Within LDA, the (10-10) surface of Y2Pt4InGa (P-3m1) (7.7 Å film) (remark: doubtful: it includes the strain energy of another functional's geometry) is found to have a surface energy γ of 1.91 J m⁻².
An Al atom occupying a Pd lattice site (4-fold site) in Fe2P-type Pd2Ge (5.56% Al doping) was studied in HSE06, where its electronic density of states near the Fermi level (within about 0.4 eV) equals 0.157 states/eV per atom.